1. BaIr₂Tl₅ (Immm): r2SCAN meta-GGA electronic density of states near the Fermi level (within about 0.2 eV) 0.471 states/eV per atom
2. GaLu₃O (Pm-3m): MACE-MPA-0 (machine-learned potential) polycrystalline longitudinal sound velocity 3.704 km/s, polycrystalline transverse sound velocity 1.936 km/s, Debye temperature (elastic) 238.2 K
3. AlBN₂ (P3m1): DFT-LDA polycrystalline transverse sound velocity 6.814 km/s, Debye temperature (elastic) 1127 K
4. Hg₄Mg₃Se₂Te₅ (R3m), uniaxial [0001] strain of +1.6%, laterally clamped: r2SCAN meta-GGA strain energy per atom 1.726 meV per atom, uniaxial stress (tension positive) 1.075 GPa
5. SbScV (I4/mmm): r2SCAN meta-GGA E_f -0.61 eV per atom
6. La₃NbO₇ (Pnma): optPBE-vdW (remark: doubtful) electron effective mass m* 1.59 m0
7. As₂AuCuSr₄ (P4/mmm): MACE-MPA-0 (machine-learned potential) (remark: without LO-TO splitting) top zone-centre optical mode 127 cm-1
8. CsTiSe2 (C2/c), -3% biaxial strain in the (100) plane, other dimensions held: MGGAC magnetization M 0.25 μ_B/atom
9. InS₂Sb (R3m), (0001) biaxial strain, ε = -0.75%: rVV10 electron effective mass m* 0.28 m0
10. Mg₂SnY₃ (P-3m1): AM05 electronic density of states near the Fermi level (within about 0.2 eV) 0.737 states/eV per atom
11. Mg₃SnY₄ (R-3m): PET-OMAD-S (machine-learned potential) E_f -0.31 eV per atom
12. Bi₂MgSn (P4/mmm): DFT-LDA (remark: doubtful: it includes the strain energy of another functional's geometry) E_f -0.03 eV per atom
13. CdPb₃Se₈Zn₄ (P3m1): HSE06 hybrid DFT E_f -0.64 eV per atom
14. Bi2MoO6 (Aea2): HSE06 hybrid DFT calculated Eg (direct) 3.057 eV
15. Np2Rh2In (P4/mbm): HSE06 hybrid DFT electronic density of states near the Fermi level (within about 0.2 eV) 0.509 states/eV per atom, spin polarization ratio near the Fermi energy 13.89 %, maximum atom-resolved spin moment 3.153 μ_B
16. gamma-O₅Ti₃ (C2/c), shear strain of +4.5% between the [010] and [100] directions: MS-PBEl (remark: doubtful: the average over energy may be far from the value at the Fermi level itself, and can even change the other way) electronic density of states near the Fermi level (within about 0.4 eV) 0.633 states/eV per atom
17. CaCuRuSi₂ (I-4m2): OFR2 V/N 16.1 A^3/atom
18. CH₇Ga₃O (P-1), (010) biaxial strain, ε = -2.4%: HSE06+D3(BJ) calculated E_gap 3.64 eV
19. MnZrO3 (R3c), +0.75% biaxial strain in the (0001) plane: r2SCAN meta-GGA unit cell dimension a 5.433 angstrom, unit-cell parameter c 14.35 angstrom, crystal density 5.274 g/cm3, avg. NN distance rNN 2.068 angstrom, shortest Mn–neighbor distance in the first coordination shell 2.113 angstrom, distance from Mn to its farthest first-shell neighbor 2.336 angstrom
20. Au₂InTi (P4/mmm): DFT (PBEsol) magnetization M 0.18 μ_B/atom
21. Ag₈In (I4/mmm): AM05 (remark: doubtful: it includes the strain energy of another functional's geometry) E_f -0.03 eV per atom
22. Al7PAs4Sb2 (R3m): PET-MAD-S 1.6 (machine-learned potential) lowest optical phonon frequency at Γ (imaginary shown as negative) 37.60 cm-1
23. CsHg₂PRbSb (P-3m1): AM05 lowest optical phonon frequency at Γ (imaginary shown as negative) 22.79 cm-1
24. As₄CaMg₅ (P-3m1): HSE06 hybrid DFT V/N 22.2 A^3/atom
25. Ba₂IrO₄ (I4/mmm), (100) biaxial strain, ε = -0.8%: PET-MAD-S 1.6 (machine-learned potential) strain energy per atom 1.043 meV per atom, direction-averaged in-plane stress σip (positive for tension) -1.349 GPa
26. BaLa2Co (R-3m): r2SCAN meta-GGA V/N 37.6 A^3/atom
27. thortveitite-type In₂O₇Si₂, at a pressure of 10 GPa: G0W0+BSE spectral reflectance at 589 nm 8.494 %, real part of the complex refractive index at 589 nm 1.823
28. Se₆Ti₂W (C2/m): r²SCAN+rVV10 electronic density of states near the Fermi level (within about 0.2 eV) 0.537 states/eV per atom
29. As₂CaO₈Sn (C2/m): SCAN (remark: doubtful: it includes the strain energy of another functional's geometry) E_f -1.93 eV per atom
30. CdHfO₇Si₂ (C2): DFT (PBEsol) strong-absorption edge at α = 10 × 10⁴ cm⁻¹ 5.071 eV, spectral reflectance at 589 nm 9.603 %, real part of the complex refractive index at 589 nm 1.898, extinction coefficient κ (λ = 589 nm) 0.000, extinction coefficient κ (λ = 193 nm) 0.803
31. Pt3Se4 (C2/m): DFT (PBEsol) compression modulus 95 GPa
32. Bi₂Mn₆Ni (P-62m), (10-10) biaxial strain, ε = -2%: rev-vdW-DF2 electronic density of states near the Fermi level (within about 0.2 eV) 0.577 states/eV per atom, maximum atom-resolved spin moment 3.606 μ_B